Computed values

[DFT-LDA] RbBiSeTe in R3m: theoretical minimum direct energy gap = 1.287 eV
[rSCAN] silicon disulfide (SiS₂) in No. 136 (remark: doubtful: the gap is so narrow that the bands may be crossed or inverted): theoretical minimum direct energy gap = 0.139 eV